HSE06 ΔSCF on r2SCAN geometries gives Hf_Si-P_Si in beta-silicon nitride (charge -1, atom: Hf with 5 N at 2.01 to 2.30 Å, part of the defect) (remark: such values missed their lab check, which had only other elements; the frozen core may make Hf's shifts 10 to 20% too large) a Hf 4f binding energy minus that of hafnium substituting for silicon in charge state 0 of -0.07 eV.

PBEsol ΔSCF on r2SCAN geometries predicts that Ga_Al-Hf_Al in aluminum nitride (charge -1, atom: Hf with 4 N at 2.02 to 2.19 Å, part of the defect) (remark: such values missed their lab check, which had only other elements; the frozen core may make Hf's shifts 10 to 20% too large) has a Hf 4f binding energy minus that of hafnium substituting for aluminum in charge state +1 of -1.70 eV.

LAK ΔSCF on r2SCAN geometries predicts that a Hf atom (bonded to 6 O at 2.02 to 2.21 Å and 1 H at 2.15 Å; bonded to the added H; 3.2 Å into the monoclinic HfO2(010) from the electrode's outer plane) at H on O's site (1.8 Å into the monoclinic HfO2(010) from the electrode's outer plane) in a stack of monoclinic HfO2(010) between Mo(110) electrodes with 5.6 more O per nm² (remark: atoms' shifts narrowly missed their lab check; one small model of the interface; a final state screened by an electron from the metal, up to 1 eV under the poorly screened one; the frozen core made Hf's shifts 21% too large in test molecules) has a Hf 4f core-level shift relative to the same atom in the defect-free structure of 0.10 eV.

HSE06 ΔSCF gives a Hf atom (bonded to 5 O at 1.97 to 2.22 Å; 2.3 Å from the defect's centre; 1.4 Å into the amorphous HfO2 from the SiO2/HfO2 interface nearest the channel's upper face) at an O vacancy (charge 0; 0.6 Å into the amorphous SiO2 from the SiO2/HfO2 interface nearest the channel's upper face) in a stack of HfO2/SiO2 (IL)/Si(110) (remark: atoms' shifts narrowly missed their lab check; one small model of the interface; without the defect, a final state kept from drawing electrons into an empty level; a final state kept from drawing electrons into an empty level; the frozen core made Hf's shifts 21% too large in test molecules) a Hf 4f core-level shift relative to the same atom in the defect-free structure of -0.41 eV.

r2SCAN ΔSCF gives Hf_Al-V_Al in rhombohedral perovskite lanthanum aluminate (charge -2, atom: Hf with 6 O at 1.96 to 2.03 Å, part of the defect) (remark: such values missed their lab check, which had only other elements; the frozen core may make Hf's shifts 10 to 20% too large) a Hf 4f binding energy minus that of hafnium substituting for aluminum in charge state +1 of -0.53 eV, an initial-state contribution to the Hf 4f core-level shift relative to substitutional Hf on the Al site in charge state +1 of -0.51 eV and a final-state relaxation contribution to the Hf 4f BE shift (reference: Hf on the Al sublattice at charge +1) of -0.02 eV.

PBEsol ΔSCF on r2SCAN geometries gives N_O-Sr_Hf in monoclinic hafnium oxide (charge -1, on the O site with 3 Hf at 2.04 to 2.14 Å, atom: Hf with 6 O at 1.96 to 2.40 Å and 1 N at 2.10 Å, 2.1 Å from the defect) (remark: such values missed their lab check, which had only other elements; the frozen core may make Hf's shifts 10 to 20% too large) a ΔBE(Hf 4f) vs. defect-free bulk of -0.60 eV.

HSE06 ΔSCF predicts that a Hf atom (bonded to 6 O at 1.98 to 2.20 Å; 3.7 Å from the defect's centre; 3.5 Å into the amorphous HfO2 from the interface) at interstitial H (charge +1; 4.0 Å into the amorphous HfO2 from the interface) in a stack of a-HfO2/a-SiO2 stack (remark: atoms' shifts narrowly missed their lab check; one small model of the interface; includes a wider rearrangement of the stack; the frozen core made Hf's shifts 21% too large in test molecules) has a Hf 4f core-level shift with respect to the mean binding energy in the interior of a-HfO2 without the defect of 0.14 eV.

HSE06 ΔSCF gives a Hf atom (bonded to 5 O at 1.99 to 2.08 Å and 1 Cl at 2.73 Å; bonded to the added Cl; 2.5 Å into the amorphous HfO2 from the interface) at a Si dangling bond (backed by three Si) with added Cl (charge 0; at the interface) in a stack of (001)Si/HfO2 structure (remark: atoms' shifts narrowly missed their lab check; one small model of the interface; the frozen core made Hf's shifts 21% too large in test molecules) a Hf 4f core-level shift with respect to the mean binding energy in the interior of a-HfO2 without the defect of 0.00 eV.

PBEsol ΔSCF on HSE06 geometries gives a Hf atom (bonded to 6 O at 1.94 to 2.22 Å; 2.4 Å from the defect's centre; 0.7 Å into the amorphous HfO2 from the interface) at an O vacancy (charge +2; 1.3 Å into the amorphous In2O3 from the interface) in a stack of a-HfO2/a-In2O3 stack (remark: atoms' shifts narrowly missed their lab check; one small model of the interface; includes a wider rearrangement of the stack; the frozen core made Hf's shifts 21% too large in test molecules) a Hf 4f core-level shift with respect to the mean binding energy in the interior of a-HfO2 without the defect of -0.23 eV, a hafnium 4f chemical shift excluding final-state screening, referred to the average photoemission line inside the amorphous HfO2 film without the defect of -0.23 eV and a final-state contribution to the Hf 4f core-level shift relative to the mean line inside defect-free amorphous HfO2 of 0.00 eV.

r2SCAN ΔSCF gives Hf_La-V_La in hexagonal lanthanum oxide (charge 0, on the O site with 4 La at 2.37 to 2.45 Å, atom: Hf with 6 O at 2.04 to 2.23 Å, part of the defect) (remark: such values missed their lab check, which had only other elements; the frozen core may make Hf's shifts 10 to 20% too large) a Hf 4f binding energy minus that of hafnium substituting for lanthanum in charge state +1 of -0.15 eV, an initial-state contribution to the Hf 4f core-level shift relative to substitutional Hf on the La site in charge state +1 of -0.15 eV and a final-state relaxation contribution to the Hf 4f BE shift (reference: Hf on the La sublattice at charge +1) of 0.00 eV.